Simulation summary

ωB97M-V//r²SCAN+rVV10 run on AsH2(tBu) adsorbed on α-cristobalite SiO2(101) with 4.9 single silanols per nm², intact molecule, surface coverage 0.61 nm^-2 (remark: the same calculation in r2SCAN+rVV10 missed its lab check) finished: adsorption energy (negative if bound) = -0.55 eV